{"formula": "ordered Rb0.5K0.5MgBi", "sg": "P4mm", "case": "neutral Rb-site vacancy, 24-atom cell, chemical potentials of the pure elements", "xc": "LDA", "remark": "doubtful: it includes the strain energy of another functional's geometry", "E_form [eV]": 1.99}
{"formula": "Nb2MoSe2Te4", "sg": "P3m1", "case": "P-on-Se substitution (site 2 of 2), 12.5% P doping", "xc": "HSE06", "remark": "doubtful: the cells may differ in a second way, such as a distortion that only some of them made, so their differences needn't come from the stated change", "mean density of states in a window of roughly ±0.4 eV centred on E_F [states/eV per atom]": 0.491}
{"formula": "ordered Ba0.5Sr0.5In2O4", "sg": "Pm", "xc": "evGW0@PBEsol", "strong-absorption onset (α = 10 μm⁻¹) [eV]": 4.545, "power reflection coefficient at 589 nm [%]": 10.00, "n(589 nm)": 1.925, "extinction coefficient at 589 nm": 0.000, "n(193 nm)": 2.251, "extinction coefficient at 193 nm": 0.511}
{"formula": "TiNbSi4", "sg": "C2/m", "xc": "HSE06", "calculated bandgap [eV]": 0.00}
{"formula": "LuB2C", "sg": "Pbam", "case": "neutral C-on-B antisite (next to 2 B and 1 C), supercell size: 32 atoms", "xc": "PBEsol", "mean density of states in a window of roughly ±0.4 eV centred on E_F [states/eV per atom]": 0.185}
{"formula": "hexagonal Laves phase YbOs2", "case": "Lu-on-Yb substitution, site fraction 1/12", "xc": "r2SCAN", "remark": "doubtful", "mean density of states in a window of roughly ±0.4 eV centred on E_F [states/eV per atom]": 2.785}
{"formula": "CuInGa3", "sg": "P21/m", "xc": "PET-OMat-S (machine-learned potential)", "lowest Γ-point phonon frequency excluding acoustic modes (imaginary reported as negative) [cm-1]": 38.75}
{"formula": "TiTa3", "sg": "P4/mmm", "case": "neutral Ta-site vacancy (next to 8 Ta), in the titanium-rich limit, using a cell of 32 atoms", "xc": "PET-OMAD-S (machine-learned potential)", "E_form [eV]": 2.95}
{"formula": "La3FeAl3Si2", "sg": "P-62m", "xc": "PET-OMat-S (machine-learned potential)", "remark": "without LO-TO splitting", "top zone-centre optical mode [cm-1]": 289}
{"formula": "Ta3Sn", "sg": "P4/mmm", "case": "neutral Sn-site vacancy, supercell size: 32 atoms", "xc": "HSE06", "mean density of states in a window of roughly ±0.4 eV centred on E_F [states/eV per atom]": 0.536}
{"formula": "Au5Zn4Ge", "sg": "P4/mmm", "case": "(1 1 0) surface, slab thickness = 6.8 Å", "xc": "HSE06", "calculated bandgap [eV]": 0.00}
{"formula": "VSb2Se4", "sg": "P-1", "xc": "rVV10", "mean density of states in a window of roughly ±0.4 eV centred on E_F [states/eV per atom]": 0.473, "electron spin polarization in an energy window around E_F [%]": 66.04, "maximum atom-resolved spin moment [Bohr magnetons]": 2.491}